First-principles data

compound; symmetry; case; functional; remark; result
4H-SiC; P63mc; Be on Si's site next to Cl on C's site, 4H polytype, charge 0, spin 1/2, on the hexagonal site of C and the quasi-cubic site of Si, about C1 symmetry, nucleus: C with 4 Si at 1.88 to 1.90 Å, 4.4 Å from the atom with the most spin; HSE06; -; "¹³C Fermi contact term a 25.0 MHz; anisotropic ¹³C HFC A_aniso (A∥ = A_iso + 2A_aniso) 1.55 MHz; ∫(ρ↑ − ρ↓) dV over the atom's Voronoi cell 0.016 electrons; s-projected spin magnetization within the atom's PAW sphere 0.004 electrons; p-projected spin magnetization within the atom's PAW sphere 0.008 electrons"
C; Fd-3m; Pd on C's site, charge +1, spin 1/2, about C3v symmetry, nucleus: C with 4 C at 1.52 to 1.55 Å, 2.25 Å from the atom with the most spin, mean of 3 alike; r2SCAN on HSE06 geometries; in a test radical the isotropic part was over 25% off the all-electron value; "¹³C Fermi contact term a 40.8 MHz; anisotropic ¹³C HFC A_aniso (A∥ = A_iso + 2A_aniso) 4.38 MHz"